* Ruddlesden–Popper Li2SrNb2O7 (I4/mmm), ε_biax = +3% in the (001) plane: DFT-PBEsol (remark: doubtful: the differences between the cells may be largely numerical noise or rounding) conduction-band effective mass 0.43 m_e